AM05 run on triclinic Mg5ZnTe2SSe3 [P1] finished: Mg5ZnS3Se3–Mg5ZnTe3Se3 mixing energy (R3 endmembers as reference) = -0.157 meV atom⁻¹